Simulation summary

With DFT-PBEsol, we obtain for m-HfO2 (remark: doubtful: it includes the strain energy of another functional's geometry) an energy relative to the Pca21 structure of -21.04 meV/atom.
With PW91, we obtain for rutile-type ZrO2 in P42/mnm (remark: doubtful: it includes the strain energy of another functional's geometry) an energy relative to the Pca21 structure of 23.95 meV/atom.